When a F dopant on an O site (FO) in O3 Sn1 Sr1 (Imma) (4e site (0, 0.25, 0.93)) is calculated with hybrid DFT (HSE06) (remark: further charges may be stable; The perfect crystal gains by a distortion that a defect or a carrier set off in another calculation, so it is probably unstable at 0 K, and these numbers are for the undistorted form), the charge-state transition level (+/0) referenced to the VBM is 3.45 eV and the charge-state transition level (+/0) under the CBM is 0.02 eV.